With PBEsol with a finer k-mesh on r2SCAN+rVV10 geometries, we obtain for a shorted capacitor of polar (Pca21) Hf0.5Zr0.5O2 (001) between Si-ended CoSi2(001) electrodes (8 cation planes thick, ordered alloy, fluorite-type CoSi2 strained to fit the film, abrupt single-domain model, polarization counted from cubic fluorite, with 1/2 O removed and 1/2 F added for each outermost cation at its top interface, polarized away from the top interface) (remark: not checked against measurements; the electrode is strained by up to 5.1%; includes any change in the interface's reconstruction) an energy change from the stoichiometric interface (relative to O2 and F2 at 0 K, uncorrected) of 0.62 eV per O replaced.
Calculations on the TaN/o-Hf0.5Zr0.5O2/TaN stack in short circuit ((001)-oriented Pca2_1 film, Ta-terminated (111) electrodes) (8 cation planes thick, ordered alloy, rock-salt TaN strained to fit the film, abrupt single-domain model, polarization counted from cubic fluorite, with 1/2 O removed and 1/2 F added for each outermost cation at its top interface, polarized toward the top interface) with PBEsol on r2SCAN+rVV10 geometries (remark: not checked against measurements; an electrode reconstructed; an electrode reconstructed in the reference capacitor; includes any change in the interface's reconstruction) yield an energy change from the stoichiometric interface (relative to O2 and F2 at 0 K, uncorrected) of 0.32 eV per O replaced.